First-principles data

At the PET-OMAD-S (machine-learned potential) level, Mg2HfGeSe6 (R3, No. 146) shows a Voigt–Reuss–Hill shear modulus of 22.72 GPa, an E_Hill of 60.61 GPa, a single-crystal elastic constant C11 of 98.05 GPa, a single-crystal elastic constant C12 of 50.15 GPa, a single-crystal elastic constant C13 of 42.17 GPa and a single-crystal elastic constant C33 of 84.38 GPa.
At the PBEsol level, TiPdTe4 (P-3m1) shows a Voigt–Reuss–Hill shear modulus of 24.63 GPa, an E_Hill of 62.91 GPa, a single-crystal elastic constant C11 of 98.26 GPa, a single-crystal elastic constant C12 of 35.69 GPa, a single-crystal elastic constant C13 of 27.84 GPa and a single-crystal elastic constant C33 of 59.55 GPa.
According to PET-OMat-S (machine-learned potential), Cu4Al3 (Immm) has a Voigt–Reuss–Hill shear modulus of 45.12 GPa, an E_Hill of 120.0 GPa, a Poisson's ratio (Hill) of 0.330, a polycrystalline longitudinal sound velocity of 5.423 km s⁻¹, a polycrystalline transverse sound velocity of 2.735 km s⁻¹ and a Debye temperature from elastic constants of 386.5 K.
At the SevenNet-0 (machine-learned potential) level, Ti7InN2 (Fm-3m, No. 225) shows a Voigt–Reuss–Hill shear modulus of 51.81 GPa, an E_Hill of 138.5 GPa, a single-crystal elastic constant C11 of 211.8 GPa, a single-crystal elastic constant C12 of 106.2 GPa, a single-crystal elastic constant C44 of 51.16 GPa and a Poisson's ratio (Hill) of 0.337.
At the PET-OMAD-S (machine-learned potential) level, Pb6SSe5 (C2/m, No. 12) shows a Voigt–Reuss–Hill shear modulus of 22.52 GPa, an E_Hill of 58.43 GPa, a Poisson's ratio (Hill) of 0.297, a polycrystalline longitudinal sound velocity of 3.075 km s⁻¹, a polycrystalline transverse sound velocity of 1.651 km s⁻¹ and a Debye temperature from elastic constants of 180.8 K.
According to MACE-MPA-0 (machine-learned potential), ordered In0.5GaAl0.5O3 (P1, No. 1) has a Voigt–Reuss–Hill shear modulus of 70.04 GPa, an E_Hill of 184.2 GPa, a highest Γ-point phonon frequency of the simulation cell of 713.9 1/cm, a mixing enthalpy with respect to R-3 In3AlO6 and R-3 Ga3AlO6 of 24.42 meV atom⁻¹, a Poisson's ratio (Hill) of 0.315 and a polycrystalline longitudinal sound velocity of 6.669 km s⁻¹.
At the HSE06 level, Ta2Ni3Ir (R-3m, No. 166) shows a Voigt–Reuss–Hill shear modulus of 108.0 GPa, an E_Hill of 285.0 GPa, a single-crystal elastic constant C11 of 442.8 GPa, a single-crystal elastic constant C12 of 184.5 GPa, a single-crystal elastic constant C13 of 202.5 GPa and a single-crystal elastic constant C33 of 323.2 GPa.
At the SevenNet-0 (machine-learned potential) level, YTl2BiSeS3 (Pm, No. 6) shows a Voigt–Reuss–Hill shear modulus of 15.71 GPa, an E_Hill of 41.49 GPa, a highest Γ-point phonon frequency of the simulation cell of 230.1 1/cm, a mixing enthalpy with respect to P2/m YTl2BiS4 and P2/m YTl2BiSe4 of 5.492 meV atom⁻¹, a Poisson's ratio (Hill) of 0.320 and a polycrystalline longitudinal sound velocity of 3.020 km s⁻¹.